formula & space group & functional & magnetic moment [μB/atom] \\
\hline
Zr6CdTl & No. 225 & DFT-r2SCAN & 0.0 \\
strontium-intercalated graphite (SrC6) & - & DFT-r2SCAN & 0.0 \\
SrMgPt & Pnma & DFT-r2SCAN & 0.0 \\
ceria (CeO2) & No. 225 & DFT-r2SCAN & 0.0 \\